Calculations on SrZrGe₂O₇ (P2₁/c) with r²SCAN yield a shear modulus G of 46 GPa and a Young's modulus E of 117 GPa.

With r2SCAN+rVV10, we obtain for orthorhombic FeSi₂ a shear modulus G of 149 GPa and a Young's modulus E of 358 GPa. In experiments on it, the Young's modulus is 205 GPa.